Simulation summary

DFT-PBEsol gives germanium-site antimony (Sb_Ge) in AlFeGe (I4mm) (substitution level 1/9) a ΔE_sub of 1.38 eV.

DFT (LDA) gives aluminum-site cadmium (Cd_Al) in AlLa4Sn3 (Pmm2) (substitution level 1/4) (remark: doubtful: it includes the strain energy of another functional's geometry) a ΔE_sub of 0.33 eV.

DFT (r2SCAN) predicts that titanium-site calcium (Ca_Ti) in antiferrodistortive O3SrTi (substitution level 1/8) has a ΔE_sub of 7.31 eV.

BEEF-vdW gives P substituting for As in ZnIn2SnAs4 (I-42m) (1 in 16) (remark: doubtful: it includes the strain energy of another functional's geometry) a ΔE_sub of 0.01 eV.

hybrid DFT (HSE06) gives palladium-site copper (Cu_Pd) in B20 AlPd (substitution level 1/16) (remark: doubtful) a ΔE_sub of 1.36 eV.

MACE-MPA-0+D3(BJ) (machine-learned potential) gives gallium-site silicon (Si_Ga) in AuGaZr (Pnma) (substitution level 1/8) a ΔE_sub of -0.46 eV.

PET-OMat-S (machine-learned potential) gives phosphorus-site antimony (Sb_P) (site 3 of 4) in Al3As3In4P4 (Cm) (substitution level 1/12) a ΔE_sub of 0.93 eV.

PET-OMat-S (machine-learned potential) gives silicon-site gallium (Ga_Si) in Ni2Si2Tb (I4/mmm) (substitution level 1/10) a ΔE_sub of 0.77 eV.

hybrid DFT (HSE06) predicts that aluminum-site tin (Sn_Al) in AlMoPd6 (P4/mmm) (substitution level 1/4) (remark: doubtful: it includes the strain energy of another functional's geometry) has a ΔE_sub of 0.69 eV.

SevenNet-l3i5 (machine-learned potential) predicts that O substituting for F (next to 1 Na and 2 Y) in NaLiY2F8 (Cmcm) (1 in 16) has a ΔE_sub of 4.18 eV.

DFT (r2SCAN) gives carbon-site chlorine (Cl_C) (site 1 of 2) in C4OTi5 (R-3m) (substitution level 1/16) a ΔE_sub of 1.35 eV.

BEEF-vdW predicts that chlorine-site bromine (Br_Cl) (next to 3 K, 1 Rb and 2 Tl) in Cl4K2RbTl (P2/m) (substitution level 1/16) (remark: doubtful: it includes the strain energy of another functional's geometry) has a ΔE_sub of 0.32 eV.

vdW-DF3-opt1 gives lanthanum-site strontium (Sr_La) (site 1 of 2) in CaIrLa2 (R3m) (substitution level 1/14) (remark: doubtful: it includes the strain energy of another functional's geometry) a ΔE_sub of 0.46 eV.

DFT (LDA) gives scandium-site titanium (Ti_Sc) (site 2 of 3) in C2HfSb2Sc3 (P3m1) (substitution level 1/12) (remark: doubtful: it includes the strain energy of another functional's geometry) a ΔE_sub of 0.15 eV.

DFT-PBEsol gives Mo substituting for Hf in Hf6Zr2N (Fm-3m) (1 in 24) a ΔE_sub of 0.99 eV.

DFT-PBEsol gives chromium-site niobium (Nb_Cr) in AlCrMn (I4mm) (substitution level 1/9) a ΔE_sub of 0.65 eV.